Computed values

DFT-r2SCAN run on Hf3PTe3 (I4132) finished: field gradient Vzz (Te) = 15.5 ×10²¹ V/m², field gradient's asymmetry (Te) = 0.10
DFT-r2SCAN run on CrPd6Cu5 (Cmmm) finished: field gradient Vzz (Cr) = -1.75 ×10²¹ V/m², field gradient's asymmetry (Cr) = 0.15, quadrupole coupling size (Cr) = 6.35 MHz, highest NQR line (Cr) = 3.19 MHz
r2SCAN+rVV10 run on Cs2TlCl3 (R-3c) finished: field gradient Vzz (Cs) = -1.08 ×10²¹ V/m², field gradient's asymmetry (Cs) = 0.00, quadrupole coupling size (Cs) = 0.090 MHz, highest NQR line (Cs) = 0.019 MHz, field gradient Vzz (Tl) = -3.44 ×10²¹ V/m², field gradient's asymmetry (Tl) = 0.00
DFT-r2SCAN run on TaMo6 (C2/m) finished: field gradient Vzz (Ta) = 0.98 ×10²¹ V/m², field gradient's asymmetry (Ta) = 0.49, quadrupole coupling size (Ta) = 75.2 MHz, highest NQR line (Ta) = 15.7 MHz
r2SCAN+U run on Sr2UNpO6 (P21/c) finished: field gradient Vzz (Sr) = -5.93 ×10²¹ V/m², field gradient's asymmetry (Sr) = 0.45, quadrupole coupling size (Sr) = 43.8 MHz, highest NQR line (Sr) = 7.17 MHz
DFT-r2SCAN run on TlNi2S2 (I4/mmm) finished: field gradient Vzz (S) = -2.34 ×10²¹ V/m², field gradient's asymmetry (S) = 0.00, quadrupole coupling size (S) = 3.93 MHz, highest NQR line (S) = 1.96 MHz
DFT-r2SCAN run on TlGd(CO3)2 (C2/c) finished: field gradient Vzz (C) = 2.85 ×10²¹ V/m², field gradient's asymmetry (C) = 0.21
DFT-r2SCAN run on Zr4IrCu (Cmmm) finished: field gradient Vzz (Cu) = -4.11 ×10²¹ V/m², field gradient's asymmetry (Cu) = 0.04, quadrupole coupling size (Cu) = 21.9 MHz, highest NQR line (Cu) = 10.9 MHz
r2SCAN+rVV10 run on Tb7CoI12 (R-3) finished: field gradient Vzz (Co) = -0.65 ×10²¹ V/m², field gradient's asymmetry (Co) = 0.00, quadrupole coupling size (Co) = 6.63 MHz, highest NQR line (Co) = 1.42 MHz
DFT-r2SCAN run on RhPt9In2 (P4/mmm) finished: field gradient Vzz (Rh) = 0.64 ×10²¹ V/m², field gradient's asymmetry (Rh) = 0.00, field gradient Vzz (In) = -0.20 ×10²¹ V/m², field gradient's asymmetry (In) = 0.00, quadrupole coupling size (In) = 3.66 MHz, highest NQR line (In) = 0.610 MHz
DFT-r2SCAN run on Sm3Si2O6Cl5 (C2/m) finished: field gradient Vzz (Si) = 3.95 ×10²¹ V/m², field gradient's asymmetry (Si) = 0.65
DFT-r2SCAN run on SrCaCuGeSi2 (Fmmm) finished: field gradient Vzz (Sr) = -0.54 ×10²¹ V/m², field gradient's asymmetry (Sr) = 0.24, quadrupole coupling size (Sr) = 3.98 MHz, highest NQR line (Sr) = 0.660 MHz, field gradient Vzz (Ca) = 0.29 ×10²¹ V/m², field gradient's asymmetry (Ca) = 0.74
DFT-r2SCAN run on Y3Sc4Ir4 (Immm) finished: field gradient Vzz (Sc) = -0.91 ×10²¹ V/m², field gradient's asymmetry (Sc) = 0.49, quadrupole coupling size (Sc) = 4.87 MHz, highest NQR line (Sc) = 1.02 MHz
DFT-r2SCAN run on Ba2Au4Ga3Ge (P-4m2) finished: field gradient Vzz (Ba) = -1.15 ×10²¹ V/m², field gradient's asymmetry (Ba) = 0.76, quadrupole coupling size (Ba) = 6.57 MHz, highest NQR line (Ba) = 3.59 MHz, field gradient Vzz (Ge) = -7.33 ×10²¹ V/m², field gradient's asymmetry (Ge) = 0.00
DFT-r2SCAN run on La4Ir2S (C2/m) finished: field gradient Vzz (S) = -1.62 ×10²¹ V/m², field gradient's asymmetry (S) = 0.56, quadrupole coupling size (S) = 2.72 MHz, highest NQR line (S) = 1.43 MHz
DFT-r2SCAN run on Sc6Ge2SbTe3 (C2/m) finished: field gradient Vzz (Ge) = -0.77 ×10²¹ V/m², field gradient's asymmetry (Ge) = 0.88, quadrupole coupling size (Ge) = 3.64 MHz, highest NQR line (Ge) = 0.566 MHz, field gradient Vzz (Sb) = 1.17 ×10²¹ V/m², field gradient's asymmetry (Sb) = 0.33
r2SCAN+U run on Y2CoAlO6 (P21/c) finished: field gradient Vzz (Y) = -6.74 ×10²¹ V/m², field gradient's asymmetry (Y) = 0.24, field gradient Vzz (Co) = 0.84 ×10²¹ V/m², field gradient's asymmetry (Co) = 0.33, quadrupole coupling size (Co) = 8.53 MHz, highest NQR line (Co) = 1.81 MHz
DFT-r2SCAN run on YZrNi2P2 (P63/mmc) finished: field gradient Vzz (Y) = -0.04 ×10²¹ V/m², field gradient's asymmetry (Y) = 0.00, field gradient Vzz (Zr) = 3.26 ×10²¹ V/m², field gradient's asymmetry (Zr) = 0.00, quadrupole coupling size (Zr) = 13.9 MHz, highest NQR line (Zr) = 4.16 MHz
DFT-r2SCAN run on Au7GaSn2Sb2 (I4/mmm) finished: field gradient Vzz (Sb) = -7.37 ×10²¹ V/m², field gradient's asymmetry (Sb) = 0.00, quadrupole coupling size (Sb) = 96.8 MHz, highest NQR line (Sb) = 29.0 MHz
DFT-r2SCAN run on RbK2(CO3)2 (R-3m) finished: field gradient Vzz (Rb) = -8.02 ×10²¹ V/m², field gradient's asymmetry (Rb) = 0.00, quadrupole coupling size (Rb) = 25.9 MHz, highest NQR line (Rb) = 13.0 MHz, field gradient Vzz (K) = 1.10 ×10²¹ V/m², field gradient's asymmetry (K) = 0.00
DFT-r2SCAN run on LiSr2SiO4F (P21/m) finished: field gradient Vzz (Li) = 0.164 ×10²¹ V/m², field gradient's asymmetry (Li) = 0.58, quadrupole coupling size (Li) = 0.158 MHz, highest NQR line (Li) = 0.084 MHz, field gradient Vzz (Si) = -1.35 ×10²¹ V/m², field gradient's asymmetry (Si) = 0.28
DFT-r2SCAN run on LaY2Ru (Pnma) finished: field gradient Vzz (La) = 18.3 ×10²¹ V/m², field gradient's asymmetry (La) = 0.39, quadrupole coupling size (La) = 90.9 MHz, highest NQR line (La) = 19.2 MHz, field gradient Vzz (Y) = -6.18 ×10²¹ V/m², field gradient's asymmetry (Y) = 0.65
DFT-r2SCAN run on V5Co (Cmmm) finished: field gradient Vzz (Co) = 3.64 ×10²¹ V/m², field gradient's asymmetry (Co) = 0.53, quadrupole coupling size (Co) = 37.0 MHz, highest NQR line (Co) = 7.70 MHz
r2SCAN+U+rVV10 run on CrIrBr6 (C2) finished: field gradient Vzz (Cr) = 0.55 ×10²¹ V/m², field gradient's asymmetry (Cr) = 0.05, quadrupole coupling size (Cr) = 1.98 MHz, highest NQR line (Cr) = 0.990 MHz